DFT results

ZnInAlSeTe3 in #1
functional: DFT (PBEsol)
unit-cell edge length a: 5.886 Å
lattice constant b: 5.892 Å
c-axis lattice parameter: 7.273 Å
ρ: 5.336 g/cm³
mean nearest-neighbour (NN) spacing: 2.555 Å

ScAg5 in C2/m
functional: PET-MAD-S 1.6 (machine-learned potential)
wavenumber of the lowest-lying optical phonon at the Brillouin zone centre (negative if imaginary): 83.53 cm-1